First-principles data

When Ca₄SbAsO in No. 107 (calculated at 300 K) is calculated with DFT-r2SCAN, the κL is 3.5 W/(m K), the isotopically pure lattice thermal conductivity is 3.5 W/(m K), the polycrystalline lattice thermal conductivity (100 nm grain size) is 2.4 W/(m K), the lattice thermal diffusivity is 2.2 mm²/s, the ρc_v is 1.58 MJ/(m³ K) and the heat-capacity-weighted relative anharmonic linewidth (% of phonon frequency) is 2.0.